{"compound": "amorphous TiO2 with 4.1 OH per nm², carrying the product of O-H* + MoOCl4 → O-MoOCl3* + HCl", "system": "H2 adsorbed, 1.46 nm² cell", "method": "transition-state theory on HSE06-D3(BJ)//r2SCAN+rVV10", "remark": "not checked against measurements; one patch of a glass that a learned potential made", "log10 of the rate coefficient for molecular desorption in s⁻¹ at 150 °C": 12.5, "log10 of the rate coefficient for molecular desorption in s⁻¹ at 250 °C": 12.5, "log10 of the rate coefficient for molecular desorption in s⁻¹ at 350 °C": 12.5, "log10 of the rate coefficient for molecular desorption in s⁻¹ at 450 °C": 12.5}
{"compound": "OH-terminated amorphous HfO2 (6.7 OH nm⁻²)", "system": "reaction Hf(NMe2)4 → HfC8H24N4(H)* (in which the surface's O-H bond parts, with what it took from the surface in brackets; Hf(NMe2)4 = tetrakis(dimethylamido)hafnium) at a full inhibitor layer of 1-octanethiol (bound by OctSH + OH* → C8H17S* + H2O; 4.2 per nm²), 1.19 nm² surface unit cell, gas-phase pressure of 10 Pa", "method": "transition-state theory on r2SCAN+rVV10", "remark": "not checked against measurements; from a constrained structure, not a true saddle; one patch of a glass that a learned potential made; with estimated vibrations", "log10 of the prefactor of the reaction from the adsorbed state in s⁻¹ at 250 °C": 9.9, "log10 of the rate constant from the adsorbed state in s⁻¹ at 250 °C": -26.3}
{"compound": "(2×1)-reconstructed Si0.5Ge0.5(100) with each dimer atom capped by one Cl", "system": "reaction Cl* + SiH3Cl → H* + SiH2Cl2, supercell area of 1.22 nm²", "method": "ωB97M-V//r2SCAN+rVV10 with a CCSD(T) cluster correction", "remark": "r2SCAN+rVV10 missed its lab check on barriers; one random arrangement of the alloy", "transition-state energy referenced to the reactants at infinite separation [eV]": 1.38}
{"compound": "bare W(110)", "system": "reaction [C6H5N]H* + LaCp3 → [C6H5N]La(C5H5)2* + CpH (LaCp3 = tris(cyclopentadienyl)lanthanum) at a full inhibitor layer of aniline (bound by aniline → C6H6N* + ½ H2; 2.7 per nm²), 1.48 nm² cell", "method": "r2SCAN+rVV10", "H–C distance between the reacting atoms in the transition state [angstrom]": 1.25, "La–N distance between the reacting atoms in the transition state [angstrom]": 2.80, "N–H distance between the reacting atoms in the transition state [angstrom]": 1.62, "reacting lanthanum–carbon distance at the transition state, shortest of 5 [angstrom]": 2.93, "longest reacting La–C distance at the TS (of 5) [angstrom]": 3.11}
{"compound": "non-crystalline RuO2 skin on Ru(0001) carrying 3.8 OH groups per nm² (native oxide of ruthenium, modelled)", "system": "reaction C3H9OSi* + H* → C3H10OSi at a full inhibitor layer of (dimethylamino)trimethylsilane (bound by SiMe3(NMe2) + H* → SiC3H9* + C2H7N; 2.5 per nm²), supercell area of 1.57 nm²", "method": "r2SCAN+rVV10", "remark": "this method missed its lab check on layers' densities and losses; its electronic state is in doubt; one patch of a glass that a learned potential made", "activation barrier [eV]": 0.75, "E_rxn, adsorbed final state [eV]": 0.34, "desorption energy of the gaseous by-product [eV]": 1.73}
{"compound": "Si(100)-(2×1), with one OH and one H on each dimer, and every OH on the same side of the row", "system": "HfCl4 adsorbed on a full inhibitor layer of (dimethylamino)trimethylsilane (bound by SiMe3(NMe2) + H* → SiC3H9* + C2H7N; 3.4 per nm²), less one molecule per cell,, 1.18 nm² cell", "method": "rev-vdW-DF2//r2SCAN+rVV10", "remark": "not checked against measurements", "molecular adsorption energy, E(surface + molecule) − E(surface) − E(molecule) [eV]": -0.81}
{"compound": "amorphous MoO3 slab with a surface OH density of 4.1 per nm², modeling the native oxide on molybdenum", "system": "bis(ethylcyclopentadienyl)ruthenium adsorbed on a full inhibitor layer of butylphosphonic acid (bound by BuPO3H2 + OH* → PC4H10O3* + H2O; 3.4 per nm²), less one molecule per cell,, supercell area of 1.46 nm²", "method": "transition-state theory on r2SCAN+rVV10", "remark": "not checked against measurements; may be too low, as electrons probably enter the slab's coarsely sampled conduction band; one patch of a glass that a learned potential made; the reference layer relaxed to a lower form; with estimated vibrations", "E_a(molecular desorption, 250 °C) in the Arrhenius rate law [eV]": 0.96, "log10 of the attempt frequency for molecular desorption in s⁻¹ at 250 °C": 18.2, "log10 of the rate coefficient for molecular desorption in s⁻¹ at 150 °C": 6.8, "log10 of the rate coefficient for molecular desorption in s⁻¹ at 250 °C": 9.0, "log10 of the rate coefficient for molecular desorption in s⁻¹ at 350 °C": 10.5}
{"compound": "bare Rh(111) surface", "system": "tetrakis(dimethylamido)hafnium adsorbed on a full inhibitor layer of (dimethylamino)trimethylsilane (bound by SiMe3(NMe2) → SiC5H14N* + ½ H2; 2.0 per nm²), supercell area of 0.99 nm²", "method": "transition-state theory on rev-vdW-DF2//r2SCAN+rVV10", "remark": "not checked against measurements; its electronic state is in doubt; r2SCAN+rVV10's magnetism here may be an artefact; with estimated vibrations", "E_a(molecular desorption, 250 °C) in the Arrhenius rate law [eV]": 0.75, "log10 of the rate coefficient for molecular desorption in s⁻¹ at 150 °C": 10.1, "log10 of the rate coefficient for molecular desorption in s⁻¹ at 250 °C": 11.9, "log10 of the rate coefficient for molecular desorption in s⁻¹ at 350 °C": 13.0}
{"compound": "bare Ta(110)", "system": "bis(ethylcyclopentadienyl)ruthenium adsorbed, 1.23 nm² cell", "method": "transition-state theory on optB88-vdW//r2SCAN+rVV10", "remark": "not checked against measurements; the adsorbed molecule has a nearly broken bond", "E_a(molecular desorption, 250 °C) in the Arrhenius rate law [eV]": 3.90, "log10 of the rate coefficient for molecular desorption in s⁻¹ at 150 °C": -27.7, "log10 of the rate coefficient for molecular desorption in s⁻¹ at 250 °C": -18.8, "log10 of the rate coefficient for molecular desorption in s⁻¹ at 350 °C": -12.8, "log10 of the rate coefficient for molecular desorption in s⁻¹ at 450 °C": -8.5}
{"compound": "bare Ru(0001) surface", "system": "TiI4 adsorbed on a full inhibitor layer of butanethiol (bound by BuSH → C4H9S* + ½ H2; 5.7 per nm²), supercell area of 1.57 nm²", "method": "r2SCAN+rVV10", "remark": "not checked against measurements", "molecular adsorption energy, E(surface + molecule) − E(surface) − E(molecule) [eV]": -0.83}
{"compound": "W native oxide, modeled as a-WO3 with 4.1 OH/nm²", "system": "reaction O-H* + MoO2Cl2 → O-MoO2Cl* + HCl at a full inhibitor layer of trimethoxy(propyl)silane (bound by Si(nPr)(OMe)3 + H* → SiC5H13O2* + CH4O; 2.0 per nm²), supercell area of 1.46 nm²", "method": "ωB97M-V//r2SCAN+rVV10", "remark": "not checked against measurements; a product has no bond to the surface, and might desorb; a surface atom is drawn up, over an unknown barrier; one patch of a glass that a learned potential made", "reaction energy before product desorption, relative to the separated reactants [eV]": 0.03}
{"compound": "(110) face of molybdenum with a half monolayer of atomic oxygen adsorbed in threefold hollow positions (2×1 periodicity)", "system": "reaction HfCl4 → HfCl3* + Cl* at a full inhibitor layer of (dimethylamino)trimethylsilane (bound by SiMe3(NMe2) → SiC3H9* + C2H6N*; 1.1 per nm²), supercell area of 1.82 nm²", "method": "rev-vdW-DF2//r2SCAN+rVV10", "remark": "not checked against measurements", "reaction energy before product desorption, relative to the separated reactants [eV]": -1.16}
{"compound": "amorphous SiO2 dried to 1.4 free OH per nm², with strained Si atoms exposed", "system": "reaction [C4H9S]* + Ru(EtCp)2 → EtCp* + [C4H9S]Ru(EtCp) (Ru(EtCp)2 = bis(ethylcyclopentadienyl)ruthenium) at a full inhibitor layer of butanethiol (bound by BuSH → C4H9S* + H*; 0.7 per nm²), supercell area of 1.45 nm²", "method": "ωB97M-V//r2SCAN+rVV10", "remark": "not checked against measurements; one patch of a glass that a learned potential made; the slab has a lower form", "reaction energy before product desorption, relative to the separated reactants [eV]": 1.03, "overall reaction energy, separated reactants to separated products [eV]": 2.49}
{"compound": "bare TiN(100) slab", "system": "reaction MoO2(acac)2 → MoO2(acac)* + acac* (MoO2(acac)2 = bis(acetylacetonato)dioxomolybdenum), 1.78 nm² surface unit cell, gas-phase pressure of 10 Pa", "method": "transition-state theory on rev-vdW-DF2//r2SCAN+rVV10", "remark": "this method missed its lab check on sticking probabilities; a higher saddle may lie on the way; crowded by its periodic images; the adsorbed molecule has a nearly broken bond; the product can fall back, so it assumes a further step that takes 1 s; the saddle may be that of another motion", "log10 of the site-normalized net reaction rate in s⁻¹ at 150 °C, with competing channels neglected": -5.6, "log10 of the site-normalized net reaction rate in s⁻¹ at 250 °C, with competing channels neglected": -4.4, "log10 of the site-normalized net reaction rate in s⁻¹ at 350 °C, with competing channels neglected": -3.6, "log10 of the site-normalized net reaction rate in s⁻¹ at 450 °C, with competing channels neglected": -3.1}
{"compound": "bare Cu(111)", "system": "tricarbonyl(trimethylenemethane)ruthenium adsorbed on a full inhibitor layer of trichloro(propyl)silane (bound by Si(nPr)Cl3 → SiC3H7Cl2* + Cl*; 2.0 per nm²), less one molecule per cell,, 1.48 nm² cell", "method": "transition-state theory on r2SCAN+rVV10", "remark": "not checked against measurements; with estimated vibrations", "log10 of the attempt frequency for molecular desorption in s⁻¹ at 250 °C": 18.1, "log10 of the rate coefficient for molecular desorption in s⁻¹ at 150 °C": 3.5, "log10 of the rate coefficient for molecular desorption in s⁻¹ at 250 °C": 6.3, "log10 of the rate coefficient for molecular desorption in s⁻¹ at 350 °C": 8.2}
{"compound": "Al2O3 (amorphous, 7.2 surface F per nm²)", "system": "tetrakis(ethylmethylamido)hafnium adsorbed, supercell area of 2.22 nm²", "method": "HSE06-D3(BJ)//r2SCAN+rVV10", "remark": "not checked against measurements; includes a rearrangement of the surface; one patch of a glass that a learned potential made; the slab has a lower form", "molecular adsorption energy, E(surface + molecule) − E(surface) − E(molecule) [eV]": -3.02}
{"compound": "bare Co(0001) surface", "system": "reaction Ru(PhEt)(Et-chd) → Ru(PhEt)* + Et-chd* (Ru(PhEt)(Et-chd) = (1-ethyl-1,4-cyclohexadiene)(ethylbenzene)ruthenium), 1.47 nm² surface unit cell, gas-phase pressure of 10 Pa", "method": "transition-state theory on r2SCAN+rVV10", "remark": "this method missed its lab check on sticking probabilities; crowded by its periodic images; from a constrained structure, not a true saddle; the adsorbed molecule has a nearly broken bond; with estimated vibrations", "log10 of the site-normalized net reaction rate in s⁻¹ at 150 °C, with competing channels neglected": 1.7, "log10 of the site-normalized net reaction rate in s⁻¹ at 250 °C, with competing channels neglected": 3.8, "log10 of the site-normalized net reaction rate in s⁻¹ at 350 °C, with competing channels neglected": 4.1, "log10 of the site-normalized net reaction rate in s⁻¹ at 450 °C, with competing channels neglected": 4.0}
{"compound": "wurtzite-type CoO(0001) surface with a bridging OH coverage of 5.7 nm⁻² (model of the native oxide of Co)", "system": "Mo(C6H6)2 adsorbed, 1.40 nm² surface unit cell, gas-phase pressure of 10 Pa", "method": "transition-state theory on rev-vdW-DF2//r2SCAN+rVV10", "remark": "not checked against measurements; a structure isn't fully relaxed; this method nearly closes the oxide's gap", "log10 of the equilibrium fractional coverage by the intact molecule at 250 °C, ignoring reactions": -7.1}
{"compound": "GaN(0001) with 75% of the surface Ga atoms bearing OH and 25% bearing H2O", "system": "reaction O-H* + MoO2Cl2 → O-MoO2Cl* + HCl, supercell area of 1.05 nm²", "method": "r2SCAN+rVV10", "remark": "other bonds change too; the polar slab has an unscreened field; the slab has a lower form", "QTAIM charge of the reacting O atom at the transition state [e]": -1.21, "QTAIM charge of the reacting H atom at the transition state [e]": 0.49, "QTAIM charge of the reacting Mo atom at the transition state [e]": 2.68, "QTAIM charge of the reacting Cl atom at the transition state [e]": -0.56}
{"compound": "hydroxylated (0001) face of hexagonal La2O3 at an areal OH density of 10.0 nm⁻²", "system": "tricarbonyl(2,3-dimethylbutadiene)ruthenium adsorbed, 1.20 nm² surface unit cell, gas-phase pressure of 10 Pa", "method": "transition-state theory on optB88-vdW//r2SCAN+rVV10", "remark": "not checked against measurements; the slab has a lower form; the surface has many forms, and lower ones may exist", "log10 of the equilibrium fractional coverage by the intact molecule at 250 °C, ignoring reactions": -6.2}
{"compound": "Ge(100)-(2×1) with H-Ge-Ge-H surface dimers (one H per dimer atom)", "system": "reaction Ge-H* + SiCl4 → Ge-SiCl3* + HCl, 1.28 nm² surface unit cell, gas-phase pressure of 10 Pa", "method": "transition-state theory on HSE06-D3(BJ)//r2SCAN+rVV10", "remark": "r2SCAN+rVV10 missed its lab check on sticking probabilities; with estimated vibrations", "log10 of the site-normalized net reaction rate in s⁻¹ at 150 °C, with competing channels neglected": -15.4, "log10 of the site-normalized net reaction rate in s⁻¹ at 250 °C, with competing channels neglected": -12.3, "log10 of the site-normalized net reaction rate in s⁻¹ at 350 °C, with competing channels neglected": -10.3, "log10 of the site-normalized net reaction rate in s⁻¹ at 450 °C, with competing channels neglected": -8.7}
{"compound": "bare Cu(111) versus methylated amorphous SiO2 (a model of SiOCH), with 2.8 Si-CH3 and 1.4 OH per nm²", "system": "initial uptake of bis(hexafluoroacetylacetonato)copper with no inhibitor, 10 Pa precursor partial pressure", "method": "transition-state theory on r2SCAN+rVV10 (no better than guessing on published processes)", "remark": "this method missed its lab check on sticking probabilities; first steps on ideal surfaces, not a film's selectivity; one patch of a glass that a learned potential made; the slab may have a lower form; this approach missed its lab check on selectivity; uptake on Cu(111) may be too high", "log10 of the uptake rate ratio of Cu(111) to SiOCH at 150 °C": 7.5, "log10 of the uptake rate ratio of Cu(111) to SiOCH at 250 °C": 7.3, "log10 of the uptake rate ratio of Cu(111) to SiOCH at 350 °C": 6.6}
{"compound": "OH-terminated 4H-SiC(0001) (one OH per surface Si atom)", "system": "tetrakis(ethylmethylamido)hafnium adsorbed, 1.80 nm² surface unit cell, gas-phase pressure of 10 Pa", "method": "transition-state theory on ωB97M-V//r2SCAN+rVV10", "remark": "not checked against measurements; on the hexagonally stacked one of this polytype's two terraces", "log10 of the equilibrium fractional coverage by the intact molecule at 250 °C, ignoring reactions": -8.0}
{"compound": "a-Ta2O5 (4.7 OH nm⁻²) bearing O-Ru(cymene)(chd·H)* from O-H* + Ru(cymene)(chd) → O-Ru(cymene)(chd·H)*", "system": "reaction Ru(cymene)(chd·H)* + H2 → Ru(chd·H)(H2)* + cymene (with the co-reactant's H-H bond parted), supercell area of 1.27 nm²", "method": "r2SCAN+rVV10", "remark": "not checked against measurements; a lower path may exist; an approximate top, which may be no true saddle; an unconfirmed saddle; one patch of a glass that a learned potential made; the slab has a lower form", "activation energy from the adsorbed state [eV]": 1.12, "transition-state energy referenced to the reactants at infinite separation [eV]": 0.98}